LaPdGaN [P4/nmm, No. 129]; PBEsol; formation energy -1.00 eV per atom
RuPtGa2 [P4/mmm, No. 123]; LAK; volume 14.5 Å³ per atom
FrOsF6 [R-3m, No. 166], (10-10)-plane biaxial strain: +2%, cell clamped out of plane; PBEsol; magnetic moment 0.38 μB per atom
MgZnSe2 [R-3m, No. 166]; LDA; volume 18.8 Å³ per atom
Sr2Y [R-3m, No. 166]; r²SCAN; density of states within about 0.2 eV of the Fermi level 2.069 states/eV per atom; mean Fermi velocity 1.798 10⁵ m/s; Drude plasma energy (mean over directions) 2.488 eV; Drude plasma energy (along c) 2.949 eV; resistivity times mean free path, ρλ (mean over directions) 18.00 10⁻¹⁶ Ω m²; resistivity times mean free path, ρλ (in the basal plane) 20.53 10⁻¹⁶ Ω m²
SrZnOTe [P6_3mc, No. 186]; HSE06; calculated smallest direct gap 2.817 eV
Pb4GeSn3 [Amm2, No. 38], under biaxial strain of -1.6% in the (010) plane; PET-MAD-S 1.6 (machine-learned potential) (remark: without LO-TO splitting); highest zone-center phonon 202 cm⁻¹
CdSnCl6 [R-3, No. 148]; B1WC; volume 24.4 Å³ per atom
Sc3In2GaN6 [P-3m1, No. 164]; PET-OMAD-S (machine-learned potential) (remark: without LO-TO splitting); highest zone-center phonon 618 cm⁻¹
GaBr2I [P-1, No. 2], under 2 GPa pressure; r2SCAN+D3(BJ); lowest optical phonon at the zone centre (negative if imaginary) 39.74 cm⁻¹
Bi2Te3 [R-3c]; PBEsol (remark: without LO-TO splitting); highest zone-center phonon 125 cm⁻¹; vs experimental value: Bi2Te3 (R-3m): highest zone-centre phonon = 134 cm⁻¹ (single crystal, 298 K, A1g Raman mode, bulk, Raman spectroscopy)
SnGe5C2 [R3m]; optB88-vdW; density of states within about 0.2 eV of the Fermi level 0.113 states/eV per atom
Al2ZrO5 [Cmcm, No. 63], under biaxial strain of -1% in the (001) plane; PBEsol (remark: without LO-TO splitting); highest zone-center phonon 846 cm⁻¹
Zn2STe [P3m1, No. 156]; HSE06 (remark: without LO-TO splitting); highest zone-center phonon 328 cm⁻¹
MnSiO3 [R-3], on the lattice of MnGeO3; PBEsol; magnetic moment 0.00 μB per atom
La2GaAl2Ge [P-6m2]; PBEsol; elastic constant C33 99.67 GPa; elastic constant C44 64.78 GPa; Drude plasma energy (mean over directions) 3.569 eV; Drude plasma energy (in the basal plane) 3.778 eV; Drude plasma energy (along c) 3.108 eV; resistivity times mean free path, ρλ (mean over directions) 20.38 10⁻¹⁶ Ω m²
ScNi4Ga [F-43m, No. 216]; N12; volume 12.4 Å³ per atom
Ti3V3Mo2WCo3 [Imm2, No. 44]; PBEsol; formation energy -0.19 eV per atom
CaY2InO [P4/mmm, No. 123]; OFR2; formation energy -1.52 eV per atom
Mo5Pt [Cmmm, No. 65]; PBEsol; elastic Debye temperature 344.7 K
La4Cd3Ga [R-3m, No. 166]; HSEsol+SOC; density of states within about 0.2 eV of the Fermi level 1.012 states/eV per atom
aluminium vanadate [Fd-3m, No. 227]; DD-RSH-CAM; calculated band gap 6.16 eV
Ti2NbSb [Ama2, No. 40]; LAK; density of states within about 0.2 eV of the Fermi level 1.255 states/eV per atom
HfZr3Pd2 [P4mm, No. 99], under 4 GPa pressure; r²SCAN (remark: without LO-TO splitting); highest zone-center phonon 235 cm⁻¹